Simulation summary

Formula, Space group, System, Theory, Remark, Result
Pd3C, R-3c, on the lattice of Ni3C, r2SCAN, -, computed band gap Eg 0.00 eV
SrSb2, P21/m, -, HSE06, doubtful: it includes the strain energy of another functional's geometry, formation energy -0.74 eV/atom
C6H14Se5, C2, under an applied pressure of 3 GPa, LDA, -, electron effective mass m* 0.88 m_e
Cl12MoRb2W, R-3m, "+4.5% biaxial strain in (0001), no Poisson relaxation", PBEsol, -, net magnetic moment μ 0.12 μ_B/atom